crystal	case	method	remark	magnitude of the electrostatic potential step across it [V]	thickness between its outer atomic planes [Å]
monolayer Ga2Se2Te in the α-In2Se3 structure with atomic sequence Se–Ga–Te–Ga–Se from bottom to top	lowest-energy 1×2 search result, polar form's cell, space group P21	r2SCAN+rVV10	not checked against measurements; rough, as the gap is nearly or fully closed; the polar form is unstable; only roughly relaxed, and may have returned to the polar or another known form	0.00	9.09